Computed values

In experiments on Si (Fd-3m), the defect level below the conduction band is 0.62 eV (for Sr, donor) and the defect level below the conduction band is 0.28 eV (for Sr, donor). At the DD-RSH-CAM level, substitutional strontium in Si shows a (+/0) level relative to the valence band maximum of 0.42 eV, a donor ionization energy (+/0) of 0.67 eV, an acceptor ionization energy (0/-) of 0.63 eV and a (0/-) level's depth below the conduction band minimum of 0.45 eV.